In2AsSb (space group P4/nmm) by PBEsol -> volume 25.5 A^3/atom